pair of bare W(110) and, as its reference, amorphous SiO2 with 4.1 OH/nm², initial uptake of (cyclopentadienyl)tris(dimethylamido)hafnium after the inhibitor trimethoxy(propyl)silane (100 Pa; a full layer wherever it stays), precursor at 10 Pa
functional: transition-state theory on r²SCAN+rVV10 (no better than guessing on published processes)
remark: this method missed its lab check on sticking probabilities; first steps on ideal surfaces, not a film's selectivity; one patch of a glass that a learned potential made; the slab has a lower form; this approach missed its lab check on selectivity
log10 of the uptake rate ratio of W(110) to SiO2 at 150 °C: -18.9